First-principles data

Task: estimate the PET-OMat-S (machine-learned potential) result for Pd₂Ga (P-62m).
Answer: lowest zone-center optical phonon frequency (negative if imaginary) 69.79 cm-1

Task: estimate the revTPSS result for ordered CaBr₁.₅Cl₀.₅ (Pm) (+1.2% [001] uniaxial strain).
Answer: calculated minimum direct energy gap 4.881 eV

Task: estimate the PBEsol+SOC result for Ti3HfCP3 (R3m).
Answer: DOS within ~0.2 eV of EF 0.482 states/eV per atom

Task: estimate the rigid-ion Morse (force field) result for BaCaTi₂O₆ (Fm-3m) (under biaxial strain of +1.5% in the (111) plane).
Answer: V/N 12 Å3/atom

Q: What does GGA-PBEsol give for ZnO (under biaxial strain of +3% in the (0001) plane)?
A: The lowest zone-center optical phonon frequency (negative if imaginary) is 95.50 cm-1.

Task: estimate the GGA-PBEsol result for AgIn (P4/mmm).
Answer: V/N 20 Å3/atom

Q: What does AM05 give for ordered Sc₀.₅In₀.₅N (R-3m) (under biaxial strain of +1.5% in the (0001) plane)?
A: The V/N is 12 Å3/atom.

Q: What does SevenNet-0+D3(BJ) (machine-learned potential) give for ordered In₀.₄Ga₀.₆N (R3m) (under biaxial strain of -1.2% in the (0001) plane)?
A: The V/N is 13 Å3/atom.

Task: estimate the GLLB-SC result for ScGe₂SbTe₅ (P3m1).
Answer: average electron effective mass 0.32 m_0

Task: estimate the Stillinger-Weber (force field) result for Hg4SSeTe2 (P-42m) (remark: without LO-TO splitting).
Answer: highest-frequency Γ mode without LO–TO splitting 323 cm-1

Q: What does SevenNet-l3i5+D3(BJ) (machine-learned potential) give for LaBiAl₂O₆ (P4₂/mcm)?
A: The ΔEf is -2.8 eV per atom.

Q: What does PBE+U give for Na3Tl3FeO4 (P63mc)?
A: The maximum local spin moment is 4.140 Bohr magnetons.

Q: What does LAK give for rock salt CaTe (Fm-3m)?
A: The ΔEf is -1.7 eV per atom.
Experiment gives it a formation enthalpy of -263.6 kJ/mol (B1, 298.15 K).

Q: What does GGA-PBE give for WMn (Pm-3m) (remark: not the ground state; doubtful)?
A: The net magnetic moment μ is 0.3 μB/atom.

Task: estimate the GGA-PBE result for Ru₁₁Mo (Pmm2).
Answer: unit-cell parameter a 2.730 angstrom, length of lattice vector b 12.94 angstrom, length of lattice vector c 4.729 angstrom, density ρ 12.01 g/cm³, average nearest-neighbor distance 2.658 angstrom and min. Ru–1NN distance 2.643 angstrom

Task: estimate the r2SCAN meta-GGA result for TiTaAl₄ (Amm2) (-3% [010] uniaxial strain).
Answer: DOS within ~0.2 eV of EF 0.393 states/eV per atom

Q: What does revPBE give for HfZr₂CN₂ (Imm2)?
A: The DOS within ~0.2 eV of EF is 0.276 states/eV per atom.

Q: What does MACE-MPA-0 (machine-learned potential) give for CaRuO₂S (P4/mmm)?
A: The bulk modulus K is 83 GPa.

Q: What does r2SCAN meta-GGA give for HfZr₂TiO₈ (P2) (ordered P2 structure with 25% unlike-atom pairs)?
A: The ΔEf is -3.7 eV per atom.

Q: What does WC give for RuCo4Si10 (C2/m) (at 8 GPa)?
A: The V/N is 12 Å3/atom.

Task: estimate the GGA-PBE result for ordered In₀.₂Sc₀.₈N (I4/m).
Answer: average electron effective mass 0.56 m_0

Task: estimate the GGA-PBEsol result for W₂SeS₆O₃ (Cmmm).
Answer: density ρ 4.489 g/cm³, average nearest-neighbor distance 2.116 angstrom, unit-cell parameter a 9.271 angstrom, length of lattice vector b 14.55 angstrom, length of lattice vector c 3.768 angstrom and average distance from the Se site to its 2 nearest neighbors 1.884 angstrom

Task: estimate the GGA-PBE result for Bi₂VAsO₈ (I-4) (under biaxial strain of +1.6% in the (110) plane) (remark: doubtful).
Answer: min. V–1NN distance 1.730 angstrom and first-shell V bond distance (max.) 1.763 angstrom

Task: estimate the PET-MAD-S 1.6 (machine-learned potential) result for InGaNAs (P3m1) (remark: without LO-TO splitting).
Answer: highest-frequency Γ mode without LO–TO splitting 504 cm-1

Task: estimate the PBE+U result for Na4CoP2O8 (P-1).
Answer: unit-cell parameter a 4.902 angstrom, length of lattice vector b 5.572 angstrom and length of lattice vector c 7.092 angstrom

Task: estimate the rev-vdW-DF2 result for GeF2 (P212121) (-1.5% biaxial strain in the (100) plane).
Answer: first-shell F bond distance (max.) 1.921 angstrom and strain along the (100) plane normal 2.956 %

Q: What does revPBE give for CeIr₂Ga₂ (I4/mmm)?
A: The calculated VBM–CBM gap is 0.0 eV.

Task: estimate the GGA-PBEsol result for a two-dimensional crystal of ordered Mo₀.₅W₀.₅S₂ (in-plane strain: +1.5%, biaxial).
Answer: VBM depth below vacuum 5.8 eV

Task: estimate the GGA-PBEsol result for NbGeSb (P4/nmm) (+1.5% [110] uniaxial strain).
Answer: average transverse strain -0.239 %

Task: estimate the GGA-PBEsol result for NiAs-type CrTe (P6₃/mmc).
Answer: unit-cell parameter a 4.029 angstrom, length of lattice vector c 5.905 angstrom, density ρ 7.186 g/cm³, average nearest-neighbor distance 2.755 angstrom, min. Cr–1NN distance 2.755 angstrom and first-shell Cr bond distance (max.) 2.953 angstrom
Experimentally, it has a = 3.989, c = 6.224 Å (hexagonal pyrrhotite structure).

Task: estimate the GGA-PBEsol result for AgGa₃ (P6₃/mmc).
Answer: unit-cell parameter a 5.773 angstrom, length of lattice vector c 4.871 angstrom, density ρ 7.489 g/cm³ and average nearest-neighbor distance 2.884 angstrom

Q: What does GGA-PBEsol give for niningerite (MgS) (under biaxial strain of +1.5% in the (111) plane)?
A: The average high-frequency dielectric constant is 5.484, the polarization-averaged long-wavelength refractive index is 2.342 and the ne − no is -0.009.
As measured, unstrained MgS (Fm-3m) has a refractive index of 2.268 (at 589 nm, 298 K). As measured, unstrained MgS (rock-salt, Fm-3m) has an electronic permittivity of 5.11.